Q: What does DFT (LDA) give for Hf<sub>4</sub>Se<sub>10</sub>Zr (space group #12)?
A: The computed E<sub>gap</sub> is 0.3 eV.